Calculations on the S-vacancy pair (S_O–Vac_Ga) in beta-gallium oxide (space group C2/m) (mean bond lengths 1.84 Å to the 4 O neighbours of the Ga site and 1.91 Å to the 3 Ga neighbours of the O site, net magnetization 0 μB at charge -1 and 1 μB at charge -2, metastable configuration of charge -1) with HISS (remark: the same atoms are lower as another defect; a lower electronic state was found; one charge is never the lowest (negative U); one vibration describes it poorly; from an extrapolated curve; such barriers missed their lab check, and real ones can be far lower) yield a Marcus capture barrier (electron capture at charge -1) of 0.09 eV.
With DFT-LDA, we obtain for polar orthorhombic (Pca21) HfO2 with Gd on 6.25% of the cation sites and compensating vacancies on 1.56% of the O sites ((001) layer biaxially strained by -2%, one Hf30Gd2O63 quasirandom cell, no configurational averaging) (remark: not checked against measurements; 4f levels left out) a theoretical band gap (counting any defect levels) of 3.33 eV.
Calculations on a Zn atom (neighbours O at 1.91, 1.96 and 2.17 Å; H at 1.59 Å; nearest metal In at 2.96 Å; 1.59 Å from the defect) at two interstitial H from a split H2 (charge 0; as one H on metal and a hydroxyl; the metals nearest to either H are Zn at 1.6 Å, Ga at 2.4 Å, Zn at 2.5 Å, Ga at 2.6 Å and Zn at 2.7 Å) in amorphous InGaZnO4 with a low mass density of 5.53 g cm⁻³ with HSE06 ΔSCF on r2SCAN geometries (remark: not checked against measurements; a learned potential made the glass) yield a core-level Zn 2p binding-energy shift (relative to its element's mean in the defect-free film) of -0.36 eV.
With HSE06 hybrid DFT, we obtain for Pd on In's site in bixbyite In2O3 (space group Ia-3) (on the In site with 6 O neighbours at a mean 2.18 Å, net spin 0 μB at charge +1 and 1 μB at charge 0) (remark: from an extrapolated curve; such barriers missed their lab check, and real ones can be far lower) a Marcus capture barrier (electron capture at charge +1) of 0.16 eV.
With HSE06 hybrid DFT, we obtain for the Sr-Y pair (Sr_La–Y_La) in A-type lanthanum oxide (charge 0, spin 1/2, about C1 symmetry, nucleus: La with 7 O at 2.32 to 2.85 Å, 2.85 Å from the atom with the most spin) (remark: a lower, rearranged state exists; the isotropic part lacks core polarization) an isotropic ¹³⁹La hyperfine coupling a of -1.48 MHz and an axial ¹³⁹La hyperfine coupling b (A∥ = a + 2b) of 10.7 MHz.
Calculations on an In atom (bonded to 6 O; 2.93 Å from the defect) at interstitial H (charge -1; as a hydroxyl; nearest metals In at 2.3 Å, In at 2.4 Å, In at 2.7 Å, In at 2.9 Å and In at 2.9 Å) in In-Ga-O in the amorphous phase (In:Ga at. ratio 3:1) with LAK on r2SCAN geometries (remark: such values missed their lab check, which had only other elements; a learned potential made the glass; metals trap two of the electrons, and in HSE06 such forms are almost never as stable as charge +1) yield a quadrupole coupling C_Q of ¹¹⁵In of 228 MHz.
With rev-vdW-DF2, we obtain for one Ga atom filling a single Ni vacancy 4.3 Å beneath the Al-terminated (100) facet of NiAl (remark: run without spin, though it may be magnetic) a height of Ga above the clean surface's top atoms of -4.17 Å, a displacement of Ga from the lattice site of 0.13 Å, a distance from Ga to the nearest Al of 2.62 Å, a distance from Ga to the nearest Ni of 2.63 Å, a Bader charge of Ga of -1.00 e and a largest displacement of a host atom of 0.26 Å.
With HSE06-D3(BJ)//r2SCAN+rVV10 with a ωB97M-V cluster correction, we obtain for the etch step (*O)SiF3 + HCl(g) + NH3(g) → *OH + NH3(g) + SiClF3(g) (HCl breaking the last Si-O back bond, with NH3 as the proton's relay; once the site has reacted with 2 HF) on SiO2 (amorphous, OH surface density 4.1/nm²) (four-coordinate Si site, Si-F = 1.56/1.57/1.57 Å and Si-O = 1.60 Å in the initial state, 1.60 Å bond dissociates, 1.45 nm² periodic cell) (remark: not checked against measurements; one patch of a glass that a learned potential made; one site of one small amorphous model; the product is barely a minimum; the surface is metastable, as it has a lower form) a reaction energy (from the separated reactants to the adsorbed products, before desorption) of -0.34 eV and a desorption energy of both gaseous products of 0.71 eV.
With PBEsol ΔSCF on HSE06 geometries, we obtain for a Si atom (bonded to 1 H at 1.55 Å, 1 O at 1.73 Å and 3 Si at 2.41 to 2.46 Å; bonded to the added H; 0.6 Å into the Si from the interface) at interstitial H (charge -1; 0.3 Å into the Si from the interface) in a stack of SiO2 on (110) silicon (remark: atoms' shifts narrowly missed their lab check; one small model of the interface; the frozen core made Si's shifts 12% too large in test molecules) a core-level Si 2p binding-energy shift (relative to the mean line inside the Si without the defect) of 0.13 eV, an initial-state part of the Si 2p shift (relative to the mean line inside the Si without the defect) of -0.22 eV and a final-state (screening) part of the Si 2p shift (relative to the mean line inside the Si without the defect) of 0.35 eV.
Calculations on a single Zr adatom at a close-packed step on vicinal W(110) with RPBE (remark: the same calculation in r2SCAN+rVV10 missed its lab check on barriers) yield a hopping barrier on the upper terrace of 0.436 eV, a hopping barrier along the step's foot of 0.564 eV, a barrier for descending the step by a hop, from its upper edge of 1.625 eV, a Ehrlich-Schwoebel barrier by a hop (descent saddle less terrace saddle) of 1.597 eV, a barrier for descending the step by exchange, from its upper edge of 1.612 eV and a Ehrlich-Schwoebel barrier by exchange (descent saddle less terrace saddle) of 1.584 eV.
With RPBE ΔSCF on r2SCAN+rVV10 geometries, we obtain for a Cl atom (bonded to Hf, and to 3 Ta of the surface; one of 2 alike) of intact adsorbed HfCl4 on clean Ta(110) (0.81 nm⁻² coverage) (remark: not checked against measurements; partly dissociated, with a bond stretched by over 18%) a core-level Cl 2p3/2 binding-energy shift (relative to Cl bonded to Hf in gaseous HfCl4, after adding the adsorbate-free surface's work function) of -1.44 eV.
Calculations on a Si monovacancy near the interface between HfSiO4 and Si(001) (upper Si(001)/HfSiO4 interface 1, 3.1 Å into the Si, site with 4 Si bonding partners, E_F at the VBM of Si, against Si) with r2SCAN meta-GGA (remark: one site in one model; includes a wider rearrangement of the stack; the defect moves or rebonds away from this site; not checked against measurements) yield a formation energy (charge 0) of 2.36 eV and a formation energy (charge -1) of 3.39 eV.
With DD-r2SCAN, we obtain for the B-Ca pair (B_Ga–Ca_Ga) in wurtzite gallium nitride (space group P63mc) (overall spin moment 1 μB when the defect charge is 0, 0 μB when it is -1) (remark: such values missed their lab check) an emission width at 0 K (electron capture at charge 0) of 0.43 eV and an emission width at 0 K (hole capture at charge -1) of 0.40 eV.
With LAK on r2SCAN geometries, we obtain for a Ga atom (bonded to 4 O at 1.81 to 1.90 Å) (the higher in coupling of 2 such) in amorphous indium gallium zinc oxide with an atomic ratio of In:Ga:Zn = 3:1:1 (melt-quench model no. 6, without defects) (remark: such values missed their lab check; a learned potential made the glass) a quadrupole coupling C_Q of ⁷¹Ga of 16.7 MHz.
With HSE06 (partly with r2SCAN force constants) + T-matrix and Boltzmann transport, we obtain for interstitial C in zinc-blende InP (space group F-43m) (neutral, 2 unpaired electrons, 1e20 defects/cm³) (remark: the same calculation in r2SCAN missed its lab check; leaves out scattering by the defect's spin or reorientation; rough, as an atom is too loosely held to be harmonic) a reduction of the lattice thermal conductivity at 300 K of 64 % and an added thermal resistivity at 300 K of 25 m K/kW.
With optB88-vdW//rev-vdW-DF2, we obtain for AlH(CH3)2 adsorbed on the mixed aluminum/cobalt-terminated (110) face of CoAl already covered with 6.6 CH3 species per square nanometer (0.91 nm² surface supercell) (remark: the same calculation in rev-vdW-DF2 missed its lab check on clean surfaces; the layer rearranges into a higher form than its reference, and a lower one may exist) an adsorption energy (negative if bound) of -1.72 eV.
With LAK on r2SCAN geometries, we obtain for an O atom (bonded to 2 In and 1 Zn; 3.71 Å from the defect) at two interstitial H from a split H2 (charge 0; as one H on metal and a hydroxyl; the metals nearest to either H are Zn at 1.6 Å, In at 2.7 Å, In at 2.8 Å, Zn at 2.8 Å and In at 3.1 Å) in amorphous indium gallium zinc oxide with an atomic ratio of In:Ga:Zn = 2:1:2 (remark: such values missed their lab check; a learned potential made the glass; the sign means little, as η is near 1) a quadrupole coupling C_Q of ¹⁷O of 4.37 MHz.
Calculations on a surface O atom (bonded to Zn, and to Sn of the adsorbate; 0.6 Å above the adsorbate-free surface's top heavy atom) beside the adsorbed product of the step O-H* + SnI4 → O-SnI3* + HI on hydroxyl-terminated wurtzite ZnO(0001) with bridging OH at a surface density of 5.6 nm⁻² (0.92 nm⁻² coverage) with r2SCAN on r2SCAN+rVV10 geometries (remark: the slab has an unscreened polarization field; the product may have lower forms) yield a Bader charge of O (ground state) of -1.16 e and a Bader charge of O (with the core hole, counting its charge) of -0.75 e.
Calculations on the band of the umbrella of CH3 bonded to N (mixed with the antisymmetric deformation of CH3 bonded to Si; 2 modes per cell) at the reacting site after the step SiMe3(NMe2) → SiMe3* + NMe2* on bare Ag(111) (1.2 nm² cell) with DFT (PBEsol) (remark: not checked against measurements; the product may have lower forms) yield an infrared intensity (per cell, field normal to the surface) of 0.3 km/mol.
With G0W0@ωB97X-D3(BJ)//ωB97X-D3(BJ), we obtain for gaseous HfCp(OMe)2 (name: (cyclopentadienyl)dimethoxohafnium) (remark: not checked against measurements) a binding energy of occupied level 19 (counted from the highest, with levels of like energy grouped) of 38.8 eV.
Calculations on Zn_4 cluster adsorbed on Ti(0001) (unreacted on the surface) with DFT (PBEsol) (remark: the same calculation in r2SCAN+rVV10 missed its lab check; a larger cell may hold a lower, longer shape; the program warned about an electronic state; the slab's magnetism may be an artefact) yield an energy of the heaped or upright form less the flat-lying form of 1.05 eV.
With rev-vdW-DF2, we obtain for Ru(CH3NC(CH3)NCH2)(Me-amd)(CO)2 adsorbed on Al/Ru-terminated RuAl(110) (Me-amd: N,N'-dimethylacetamidinate) a net Bader charge on the adsorbate of -2.51 e, a work function change on adsorption (one adsorbate per 1.77 nm²) of -1.12 eV and a highest harmonic wavenumber of the adsorbate of 3076 cm-1.
Calculations on an O atom (bonded to 1 In and 2 Ga; 3.21 Å from the defect) at an O vacancy (charge +2; the missing O was bonded to 2 Ga and 1 Zn; nearest metals Zn at 2.0 Å, Ga at 2.4 Å, Ga at 3.0 Å, Zn at 3.5 Å and In at 3.6 Å) in amorphous indium gallium zinc oxide with an atomic ratio of In:Ga:Zn = 1:4:1 with LAK on r2SCAN geometries (remark: such values missed their lab check; a learned potential made the glass) yield a quadrupole coupling C_Q of ¹⁷O of 4.61 MHz.
Calculations on the gas-phase dissociative electron attachment e⁻ + MnCp(CO)2(OH2) → Mn(CO)2(OH2) + Cp⁻ with B2GP-PLYP-D3(BJ)//ωB97X-D3(BJ) (remark: not checked against measurements; the double hybrid and the other functionals disagree) yield a thermochemical threshold energy at 0 K of 3.43 eV.
With r2SCAN+rVV10//rev-vdW-DF2, we obtain for Si2H6 at Si-terminated MoSi2(112) (tetragonal polymorph) precovered by 1.8 C6H6 per nm² (1.65 nm² surface supercell) (remark: the same calculation in rev-vdW-DF2 missed its lab check on clean surfaces) an adsorption energy (negative if bound) of -0.49 eV.
With RPBE//rev-vdW-DF2, we obtain for the reaction Ir(MeCp)(chd)* → Ir(MeCp)* + chd* on Ir(211) precovered with 1.6 (MeCp) per nm² (1.82 nm² cell, chd: 1,3-cyclohexadiene) an energy of the transition state relative to the gas-phase reactant of 2.14 eV.
Calculations on a Mo atom (bonded to 6 F) of intact adsorbed MoF6 on bare Al(111) (coverage 0.91 per nm²) with PBEsol ΔSCF on r2SCAN+rVV10 geometries (remark: not checked against measurements; at best metastable, as a reacted form is lower; about the mean of a spin-split line; less sure for a transition metal in a compound) yield a core-level Mo 3d5/2 binding-energy shift (relative to Mo bonded to 6 F in gaseous MoF6, after adding the adsorbate-free surface's work function) of -9.47 eV.
With HSE06 ΔSCF on r2SCAN geometries, we obtain for Ir in an interstitial position in β-silicon nitride (charge +3, atom: Si with 4 N at 1.69 to 1.80 Å, 2.8 Å from the defect) (remark: such values missed their lab check; the frozen core may make Si's shifts 10 to 20% too large) a core-level Si 2p binding-energy shift (relative to the perfect crystal) of 1.85 eV.
With r2SCAN+rVV10, we obtain for the reaction SiH2(g) + CH3* → CH2(SiH3)* (insertion in a surface bond) at a surface Si atom on otherwise H-covered 4H-SiC(11-20) (a neighbouring C bears H, 1.07 nm² cell) a length of the new Si-C bond in the product of 1.87 Å and a length of the new Si-H bond in the product of 1.48 Å.
With RPBE//r2SCAN+rVV10, we obtain for the ligand transfer F* + Si(CH3)3(NMe2) → NMe2* + SiF(CH3)3, which hands NMe2 to a top Mg atom (originally bonded to 5 F) on MgF2 (110) surface (surface unit cell of 1.58 nm²) (remark: not checked against measurements) an adsorption energy before reaction (negative if bound) of 0.27 eV, a reaction energy (from the separated reactants to the separated products) of 1.72 eV, a reaction energy (from the separated reactants to the adsorbed products, before desorption) of 2.00 eV and a desorption energy of the gaseous product of -0.28 eV.
With rev-vdW-DF2//r2SCAN+rVV10, we obtain for the reaction SiH2Cl2(g) → SiH2Cl* + Cl* (dissociative adsorption; SiH2Cl goes to the In adatom and Cl to the In rest atom) at an adatom and the nearest rest atom (bare In and bare In) on clean In-adatom InN(0001)-(2×2) surface (surface cell area 1.30 nm²) (remark: r2SCAN+rVV10 missed its lab check on barriers; a lower path may exist; its electronic state is in doubt; the path was followed in a higher electronic state) an activation barrier (from the adsorbed state) of 0.58 eV, a transition-state energy (relative to the separated reactants) of 0.12 eV, a reverse barrier of 1.70 eV and an overall barrier (largest rise from any state to a later one) of 0.58 eV.
Calculations on the Ca-Y pair (Ca_Al–Y_Al) in sapphire (alumina) (charge 0, spin 1/2, about C1 symmetry, nucleus: O with 2 Al at 1.84 to 1.91 Å, 1 Y at 2.10 Å and 1 Ca at 2.23 Å, 2.26 Å from the atom with the most spin) with DD-PBE0 on HSE06 geometries yield an isotropic ¹⁷O hyperfine coupling a of -59.0 MHz, an axial ¹⁷O hyperfine coupling b (A∥ = a + 2b) of -43.0 MHz and a net spin on the atom (in its Voronoi cell) of 0.253 electrons.